[DFT (LDA)] Pt2Pd2Ni2AlGa (space group Pmmm, orthorhombic), (2,2) superlattice: mean density of states in a window of roughly ±0.4 eV centred on EF = 0.915 states/eV per atom, DOS spin polarization near EF = -9.18 %, largest local spin magnetic moment μ_spin = 0.179 μB
[DFT (r2SCAN)] TaTiIr10 (space group Pmmm, orthorhombic), (1,1) superlattice: mass density = 20.46 g/cm³, mean nearest-neighbour (NN) spacing = 2.710 angstrom, cell length a = 3.869 angstrom, unit-cell parameter b = 3.876 angstrom, cell parameter along the c axis = 11.64 angstrom, Ti–neighbour distance averaged over the 12 closest atoms = 2.728 angstrom
[DFT (PBEsol)] VCrPt2 (space group P4/mmm, tetragonal), (3,3) superlattice: magnetization M = 0.2 Bohr magnetons per atom
[DFT (PBEsol)] TiRhCu2Ni2 (space group Imm2, orthorhombic), (1,1) superlattice: bulk modulus B = 209 GPa
[DFT (PBEsol)] Ga4P2SbAs (space group Pm), 2 + 2 superlattice (remark: doubtful: the gap is so narrow that the bands may be inverted): hole effective mass mh* harmonically averaged over directions = 0.127 m_e
[WC] ordered Ta0.5Nb0.5V2 (space group F-43m, cubic): mean density of states in a window of roughly ±0.4 eV centred on EF = 1.346 states/eV per atom
[DFT (PBEsol)] In2O3 (space group P-3m1, trigonal): E_f = -1.5 eV atom⁻¹ [experiment: In2O3 (cubic, Ia-3): formation enthalpy = -1.919 eV/atom (298.15 K)]
[PET-OMat-S (machine-learned potential)] TiCoB3 (space group Cmcm, orthorhombic): E_f = -0.7 eV atom⁻¹
[WC] LaLuV2O8 (space group I-4m2, tetragonal), (1,1) superlattice: CBM effective mass = 1.10 m_e
[MGGAC] Sc4BC (space group Imma), 1 + 1 superlattice: mean density of states in a window of roughly ±0.4 eV centred on EF = 0.709 states/eV per atom
[DFT (r2SCAN)] Nb2IrPtSi2 (space group P21/c, monoclinic), (2,2) superlattice: mass density = 11.64 g/cm³, mean nearest-neighbour (NN) spacing = 2.490 angstrom, cell length a = 7.577 angstrom, unit-cell parameter b = 7.340 angstrom, cell parameter along the c axis = 6.459 angstrom, lattice parameter β (conventional cell) = 90.09 deg
[optB88-vdW] Y2PdAg (space group Fm-3m): mean density of states in a window of roughly ±0.4 eV centred on EF = 0.741 states/eV per atom